Calculated properties

PBEsol at r²SCAN's lattice predicts that C$_{\mathrm{O}}$-v$_{\mathrm{O}}$ in monoclinic hafnium(IV) oxide (charge +4, at a 4-fold site of O and a 3-fold site of O, C1 symmetry, local vibrational mode: the only one) (remark: its lab check passed, but had no case like this) has a harmonic vibrational frequency of 930 1/cm.

a mean-field microkinetic model on rev-vdW-DF2 (worse than guessing on published processes) gives CoAl-on-CoAl(110) thermal ALD (Al/Co-terminated starting surface, Co(CO)₃(NO) pulse, then AlCl₃ pulse, then H₂ pulse) (doses: 10 Pa for 2 s then 100 Pa for 10 s then 100 Pa for 10 s, with 5 s purges) (remark: this model missed its lab check; growth from the precursor alone may be false; the model has no sink for the precursor's carbon, so any that stays limits growth; saturation is unsure, as dense layers rebuild the surface; self-limited growth, off the film's composition, with solid Al2O3 favoured) a net Al loading per cycle at T = 300 °C of 0.016 atoms/nm², a net Co loading per cycle at T = 300 °C of 1.4 atoms/nm², a net Al loading per cycle at T = 400 °C of 0.34 atoms/nm² and a net Co loading per cycle at T = 400 °C of 3.5 atoms/nm².

DFT-r2SCAN gives an O atom (bonded to 2 In, 1 Ga and 1 Zn; 2.91 Å from the defect) at interstitial H (charge -1; as H on metal; nearest metals Zn at 1.7 Å, Zn at 1.8 Å, In at 2.1 Å, In at 3.1 Å and In at 3.3 Å) in a-InGaZnO (In:Ga:Zn = 2:1:1) (remark: not checked against measurements; a learned potential made the glass; usually not the lowest form at this charge; without the cell's charged background, about 0.2 eV higher per unit of positive charge; with the core hole its sign may differ) an O 1s BE shift (initial state only) vs. mean O BE of the defect-free film of 0.07 eV and a change in the atom's initial-state O 1s binding energy on introducing the defect of -0.05 eV.

ωB97M-V//ωB97X-D3(BJ) predicts that the gas-phase dissociation pyrrole → C4H4N (SMILES C1=C[N]C=C1) + H (remark: not checked against measurements) has a BDE(0 K) of 4.04 eV.